With HSE06 on r²SCAN geometries, we obtain for an O atom (bonded to 2 In and 2 Ga at 1.85 to 2.49 Å) in a-InGaZnO$_4$ obtained at a quenching rate of 270 K ps⁻¹ (quenched, defect-free, sample ID 5) (remark: such values missed their lab check; a learned potential made the glass) a ¹⁷O C_Q of 3.44 MHz.